Calculated properties

Calculations on the (0001) SnO₂ surface in P3₁21, no. 152 (film 6.3 angstroms in thickness) with GGA-PBE yield an E_vac − E_CBM of 6.27 eV. As measured, SnO2 (rutile, P42/mnm) has an electron affinity of 4.5 eV (approximate, from conduction band minimum versus vacuum).
Calculations on the (11-20) BaS surface in P6₃/mmc, no. 194 (film 4.4 angstroms in thickness) with GGA-PBEsol yield an E_vac − E_CBM of 2.29 eV. Experimentally, BaS (cubic, Fm-3m) has an electron affinity of 0.84 eV (800 K).